DFT results

crystal & case & functional & remark & result \\
\hline
gas-phase dissociative electron attachment e⁻ + TaF4(OSiMe3) → TaF3(OSiMe3)⁻ + F & - & r2SCAN-D4//ωB97X-D3(BJ) & not checked against measurements & thermochemical threshold E$_{th}$(0 K) 4.86 eV \\
wurtzite Al0.75Sc0.25N with Mg on 6.25% of the cation sites and compensating vacancies on 2.08% of the N sites & stress-free, one quasi-random Al33Sc12Mg3N47 cell & DFT-PBEsol & the same calculation in r2SCAN+rVV10 missed its lab check & kt2 (electromechanical coupling) 21.6 % \\
amorphous Al$_{2}$O$_{3}$ surface at a coverage of 7.2 OH per nm² & F atom (bonded to Mo; accepting an H bond from O; F-Mo 1.89 Å; one of 4 alike) of intact adsorbed MoF6, surface coverage 0.90 nm⁻² & r2SCAN+rVV10 & one small patch, and a learned potential made the glass; the surface is metastable, as it has a lower form; includes a rearrangement of the slab; at best metastable, as a reacted form is lower; a bond of the surface opens & acceptor···H separation in the H bond accepted from O–H 2.04 angstrom; height relative to the topmost heavy atom of the surface before adsorption -0.5 angstrom \\
F/TiN(100) at a coverage of 22.4 atoms/nm² on the initially bare surface & recoil ejection of F from the surface, single recoil event of 5.929 eV, outermost F knocked outward at 0° to the surface normal, 1 F-Ti bond to the substrate, 0.71 nm² supercell at 0 K & r2SCAN molecular dynamics & - & restoring force on the fluorine atom at t = 7.34 fs 4.19 eV/Å; restoring force on the fluorine atom at t = 16.66 fs 2.89 eV/Å; restoring force on the fluorine atom at t = 29.38 fs 1.39 eV/Å; restoring force on the fluorine atom at t = 42.86 fs 0.53 eV/Å; restoring force on the fluorine atom at t = 59.7 fs 0.20 eV/Å \\
amorphous multicomponent oxide with In, Ga and Zn cations in a mole ratio of 3:1:1 & In atom (bonded to 6 O; 3.61 Å from the defect) at interstitial H (charge -1; as H on metal; nearest metals Zn at 1.7 Å, In at 1.9 Å, Zn at 2.3 Å, In at 2.7 Å and In at 3.3 Å) & HSE06 on r2SCAN geometries & such values missed their lab check, which had only other elements; a learned potential made the glass; usually not the lowest form at this charge; includes a lasting rearrangement of the glass & indium-115 quadrupolar coupling C_Q 118 MHz \\
AlMe3 adsorbed on Si(111), with one OH on each top Si atom & coverage 0.87 per nm², intact & ωB97M-V//r2SCAN+rVV10 & not checked against measurements; an idealized termination & adsorption energy relative to ½ Al2Me6 -0.63 eV \\
aqueous oxidation of the Si-H bond of Si(AsH2)(SiH3)(OH)-H (a cluster model of silicon with arsenic) by peracetic acid & single-step oxidation in 1 M etchant, 3 extra water molecules treated explicitly & ωB97M-V/SMD//B3LYP-D4 & this method missed its lab check & activation free energy at 25 °C (largest rise from the reactants or any earlier minimum) 116.1 kJ mol⁻¹; log10 of the reaction rate per bond in 1/s from the Eyring equation at 25 °C with 1 M etchant -7.5; per-bond log_10(k$_{TST}$/L mol⁻¹ s⁻¹) at 25 °C in the dilute limit -7.5 \\
amorphous form of InGaZnO$_{4}$ & In atom (bonded to 6 O; 3.83 Å from the defect) at interstitial H (charge -1; as H on metal; nearest metals Zn at 1.7 Å, Ga at 1.9 Å, In at 3.0 Å, In at 3.3 Å and Zn at 3.4 Å) & HSE06 on r2SCAN geometries & such values missed their lab check, which had only other elements; a learned potential made the glass; usually not the lowest form at this charge & indium-115 quadrupolar coupling C_Q 161 MHz \\